Compound; Symmetry; Case; Functional; Remark; Result
CoCuSn8; C222, no. 21; -; optPBE-vdW; -; DOS within ~0.2 eV of EF 0.452 states/eV per atom
CrCo5; P4/mmm, no. 123; -; MS-B86bl; -; "DOS within ~0.2 eV of EF 0.751 states/eV per atom; spin polarization around the Fermi energy -22.17 %; max. atomic spin moment ms 1.823 μB"
ordered Hf0.5Zr0.5Au4; P4/m, no. 83; -; r2SCAN+rVV10; doubtful; DOS within ~0.2 eV of EF 0.328 states/eV per atom
Zr2AgAuZn2; P-6m2, no. 187; -; WC; -; DOS within ~0.2 eV of EF 0.576 states/eV per atom
Ti4AlC2Se; P-6m2, no. 187; -; DFT-PBEsol; -; "DOS within ~0.2 eV of EF 0.257 states/eV per atom; G_Hill 125.1 GPa; Hill-averaged Young's modulus 296.1 GPa; C11 324.7 GPa; C12 70.33 GPa; C13 79.87 GPa"
Rh3Sn; I4/mmm; -3% biaxial strain in the (100) plane; r2SCAN+SOC; -; "DOS within ~0.2 eV of EF 1.272 states/eV per atom; average vF 1.992 10⁵ m/s"
CaGeO; P4/nmm, no. 129; -; hybrid DFT (HSE06); -; DOS within ~0.2 eV of EF 0.232 states/eV per atom
NbB2; Pmmn; on the lattice of WB2; r2SCAN+SOC; -; DOS within ~0.2 eV of EF 0.565 states/eV per atom
Hf3Ti2In; Cmmm, no. 65; -; AM05; -; DOS within ~0.2 eV of EF 1.240 states/eV per atom
delafossite PdCoO2; R-3m, no. 166; under biaxial strain of -0.8% in the (10-10) plane; OFR2; -; DOS within ~0.2 eV of EF 0.137 states/eV per atom
FeAuBi3; P21/m; -; DFT-PBEsol; doubtful; DOS within ~0.2 eV of EF 0.546 states/eV per atom
NbW2Mo5; I4/mmm; -; DFT (LDA); -; DOS within ~0.2 eV of EF 0.540 states/eV per atom